Simulation summary

The (10-10) facet of wurtzite MgTe (11.9 Å film) was studied in HSE06@PBE, where its EA equals 3.0 eV.

Within rev-vdW-DF2, a nanosheet of ordered WSe1.5S0.5 in Cm, #8 (2 layers) is found to have an electron effective mass of 0.62 m₀.

MnFeP2S6 in C2, #5 was studied in DFT-LDA, where its electronic density of states near the Fermi level (within about 0.2 eV) equals 0.861 states/eV per atom, its spin polarization ratio near the Fermi energy equals -16.08 % and its largest on-site spin moment equals 3.715 μB.

Within DFT (PBEsol), As substituting for S (site 3 of 4) in HgZn3S4 in Pm (under +2% of biaxial strain in the (010) plane ({11-20} on the underlying hexagonal axes), 1 in 16) is found to have a substitution energy E_sub of 2.4 eV.

The (110) facet of tetragonal SiS2 in I-42d, #122 (14.0 Å film) was studied in PBEsol+D3(BJ), where its EA equals 4.3 eV.

Within DFT (PBE), a neutral iron-site vacancy (V(Fe)) in B27 FeB (32-atom cell) is found to have a mean radial shift ⟨Δr⟩ of the defect's first neighbours (negative if inward) of -0.040 Å and a largest displacement of a host atom of 0.093 Å.

Within SevenNet-l3i5 (machine-learned potential), SrAuSi3 in I4mm, #107 is found to have a volume of 20 Å³/atom.

A nanosheet of ordered MoTe1.5S0.5 in Cm, #8 (2 layers) was studied in rVV10, where its cleavage energy equals 0.5 J m-2.

TaTi3Si4 in Pmmm was studied in PET-OMAD-S (machine-learned potential), where its Voigt–Reuss–Hill shear modulus equals 49.55 GPa, its Young's modulus (Voigt–Reuss–Hill average) equals 133.1 GPa and its Poisson's ratio (Voigt–Reuss–Hill average) equals 0.343.

Within DFT (PBEsol), the (001) surface of FeB-type TiSi in Pnma (5.0 Å film) is found to have an electron work function of 4.4 eV.

Within HSE06@PBE, a neutral selenium-site vacancy (V(Se)) in ordered SnS1.5Se0.5 in P3m1, #156 (24-atom cell) is found to have a computed largest energy gap near the Fermi level of 0.709 eV and a computed occupied-unoccupied gap of 0.709 eV.

A nanosheet of TaNbSe2Te2 in Cm, #8 (1 layer) was studied in PBE+D3(BJ), where its mean nearest-neighbor separation equals 2.652 Å, its distance between the outermost atomic planes equals 3.902 Å, its unit-cell parameter a equals 3.474 Å and its lattice parameter b equals 6.137 Å.

An antimony dopant on a tellurium site (Sb(Te)) (site 4 of 5) in W2Mo2Te5SSe2 in Cm, #8 (1 in 10) was studied in PBEsol0, where its computed largest energy gap near the Fermi level equals 0.587 eV and its computed occupied-unoccupied gap equals 0.000 eV.

Within r2SCAN meta-GGA, ScInO3 in R-3 is found to have an electron effective mass of 0.45 m₀.

The (001) facet of YSc2N3 in Cmcm, #63 (9.3 Å film) was studied in B3LYP, where its EA equals 2.2 eV.

A magnesium dopant on a lithium site (Mg(Li)) (next to 8 Li) in Li3Au in Fm-3m, #225 (1 in 24) was studied in DFT (PBEsol), where its electronic density of states near the Fermi level (within about 0.4 eV) equals 0.344 states/eV per atom.